According to r²SCAN+rVV10, one He atom in amorphous SiO2 (at one cell's lowest site, centred 3.05 Å from the nearest atom of the undisturbed glass, closest contact He to O 3.05 Å, at rest) (remark: a learned potential made the glass) has a highest harmonic frequency from the guest-only partial Hessian of 80 cm^-1 and a 2nd highest harmonic frequency of the guest (host atoms fixed) of 70 cm^-1.